First-principles data

With LDA, we obtain for Rb₂GeF₂Cl₄ (space group I4/mmm) (remark: doubtful: it includes the strain energy of another functional's geometry) a heat of formation of -2.02 eV per atom.